Simulation summary

C₅H₆Cl₂GaN (P1̄, no. 2)
functional: r2SCAN+rVV10
conduction-band effective mass: 6.30 mₑ

Ba2InTiS5 (Cmc21)
functional: r2SCAN+rVV10
conduction-band effective mass: 27.00 mₑ

Na₂PaNpN₄ (P2/m, no. 10)
functional: DFT (r2SCAN)
conduction-band effective mass: 9.60 mₑ

AlSiAsSe (P3m1, no. 156)
functional: r2SCAN+rVV10
conduction-band effective mass: 0.48 mₑ

Ba9Ca3Mo4N16 (P21)
functional: DFT (r2SCAN)
conduction-band effective mass: 1.00 mₑ

Cm₂CF₂ (P3̄m1, no. 164)
functional: DFT (r2SCAN)
conduction-band effective mass: 0.68 mₑ

DyErGeCl₂ (P3m1, no. 156)
functional: r2SCAN+rVV10
conduction-band effective mass: 0.28 mₑ

KCaMoF₆ (P3̄1c, no. 163)
functional: r2SCAN+U
conduction-band effective mass: 0.62 mₑ

Cs₃Na₃CdCl₈ (R3̄m, no. 166)
functional: r2SCAN+rVV10
conduction-band effective mass: 0.52 mₑ

CsCrF₆ (R3̄m, no. 166)
functional: r2SCAN+U
conduction-band effective mass: 18.00 mₑ

strontium borophosphate (P3₁21, no. 152)
functional: DFT (r2SCAN)
conduction-band effective mass: 0.50 mₑ

C₁₄H₁₆N₂O₆Zn (P1̄, no. 2)
functional: r2SCAN+rVV10
conduction-band effective mass: 1.80 mₑ